First-principles data

At the r2SCAN+rVV10 level, ReTa₄ in R3̄m, no. 166 shows a cell volume per atom of 17 Å3/atom. At the MACE-MPA-0 (machine-learned potential) level, InB₂AsSb₂ in P3m1, no. 156 shows an elastic modulus C44 of 3.11 GPa and a Poisson's ratio ν_H in the Hill approximation of 0.366. At the SevenNet-l3i5 (machine-learned potential) level, Sn₂ZnMg₃O₈ in R3̄m, no. 166 shows a formation energy from the elements of -2.0 eV per atom. According to PBEsol, AlMoNb₂ in Ama2, no. 40 (on the lattice of W2MoAl) has a DOS within ~0.2 eV of E_F of 1.074 states/eV per atom.